Relaxed structures from a DFT study of the aqueous cleavage of the Si-Si bond of Si(OH)3-SiH2PH2 (a cluster model of phosphorus-doped silicon) by HF; 3 further explicit waters

They can include metastable forms and fragments. Learned potentials proposed many of the starting structures.

The reactants' complex (1 F, 14 H, 6 O, 1 P and 2 Si atoms, singlet), relaxed in B3LYP-D4 in a continuum of water:
24
pbc="F F F"
O 0.392 -1.516 0.61
Si -0.743 -0.305 0.62
O -1.079 -0.063 -0.992
O -0.067 0.994 1.322
Si -2.706 -0.828 1.774
P -4.352 0.672 1.301
F 1.686 2.466 0.148
O 3.117 -1.158 0.348
O 2.826 0.937 -1.228
O 0.936 0.138 -2.883
H 0.161 -2.363 0.196
H -1.827 0.511 -1.224
H 0.614 1.566 0.861
H -2.485 -0.822 3.244
H -3.198 -2.175 1.379
H -4.13 0.644 -0.104
H -3.536 1.816 1.522
H 2.279 1.708 -0.561
H 3.514 -0.94 1.206
H 2.163 -1.32 0.536
H 2.151 0.616 -1.904
H 3.012 0.144 -0.636
H 1.097 -0.736 -3.27
H 0.179 0.013 -2.264

The products' complex (1 F, 14 H, 6 O, 1 P and 2 Si atoms, singlet), relaxed in B3LYP-D4 in a continuum of water:
24
pbc="F F F"
O 2.703 -1.323 0.592
Si 1.906 -0.851 -0.748
O 1.798 0.766 -0.886
O 0.491 -1.62 -0.932
Si -1.621 1.219 -2.752
P -2.205 0.746 -0.61
F 2.827 -1.295 -1.987
O 0.413 1.674 1.297
O -0.749 -2.19 1.372
O 1.104 -0.599 2.679
H 0.856 0.312 2.394
H -0.457 0.385 -3.13
H -0.021 -1.864 -0.111
H -2.729 0.978 -3.711
H -1.239 2.652 -2.808
H -3.496 1.333 -0.683
H -2.638 -0.583 -0.853
H 2.259 -1.12 1.453
H -0.493 1.521 0.957
H 0.428 2.595 1.602
H -0.189 -1.665 1.989
H -1.62 -1.763 1.4
H 1.34 1.234 -0.146
H 1.333 -0.543 3.62

The reactants' complex (1 F, 14 H, 6 O, 1 P and 2 Si atoms, singlet), relaxed in B3LYP-D4 in a continuum of water:
24
pbc="F F F"
O 0.224 -1.284 1.554
Si 0.381 0.263 1.049
O -1.126 0.689 0.468
O 1.507 0.455 -0.126
Si 0.983 1.644 2.833
P 0.794 3.846 2.283
F 0.441 -3.295 -0.163
O -0.665 -2.356 -2.024
O -2.725 -1.048 -0.953
O 0.994 -0.3 -2.708
H 0.317 -2.042 0.926
H -1.243 1.591 0.13
H 1.319 0.195 -1.062
H 2.39 1.405 3.253
H 0.103 1.402 4.008
H 1.502 3.722 1.056
H -0.49 3.706 1.686
H -0.067 -2.881 -1.037
H -1.479 -1.903 -1.657
H -0.084 -1.623 -2.352
H -3.242 -1.591 -0.339
H -2.223 -0.419 -0.382
H 0.597 0.398 -3.255
H 1.793 -0.574 -3.188

An intermediate (1 F, 14 H, 6 O, 1 P and 2 Si atoms, singlet), relaxed in B3LYP-D4 in a continuum of water:
24
pbc="F F F"
O -0.541 -1.029 -0.736
Si 0.408 -0.648 0.611
O 1.887 0.13 0.323
O -0.445 0.939 0.668
Si -0.298 -1.244 2.773
P -2.187 -2.531 2.711
F 1.199 -2.216 0.495
O -0.395 2.414 -1.313
O 2.189 2.226 -1.401
O -1.405 0.541 -2.788
H -1.115 -0.11 -2.097
H 2.631 -0.488 0.253
H -0.212 1.477 1.44
H -0.652 -0.08 3.638
H 0.704 -2.049 3.528
H -2.883 -1.694 1.796
H -1.71 -3.418 1.708
H -0.363 -1.921 -1.069
H 0.607 2.445 -1.485
H -0.453 1.802 -0.42
H 2.168 1.444 -0.79
H 2.564 1.894 -2.232
H -0.79 1.805 -2.024
H -0.908 0.309 -3.588

An intermediate (1 F, 14 H, 6 O, 1 P and 2 Si atoms, singlet), relaxed in B3LYP-D4 in a continuum of water:
24
pbc="F F F"
O 0.646 -2.136 1.151
Si 0.567 -0.96 2.255
O -0.901 -0.471 2.714
O 1.523 0.272 1.742
Si -2.583 0.745 0.227
P -1.151 2.131 -0.961
F 1.237 -1.593 3.574
O -0.546 -1.856 -1.278
O 0.958 0.11 -2.114
O 2.954 0.117 -0.577
H 3.521 0.896 -0.696
H -1.503 -0.063 1.994
H 1.488 1.132 2.189
H -2.787 -0.235 -0.93
H -3.906 1.475 0.089
H -0.821 3.108 0.01
H -1.94 2.979 -1.781
H 0.195 -2.05 0.275
H 0.372 0.889 -1.822
H -1.438 -1.465 -1.192
H 1.811 0.127 -1.503
H 0.42 -0.712 -1.862
H -0.653 -2.656 -1.817
H 2.537 0.219 0.313
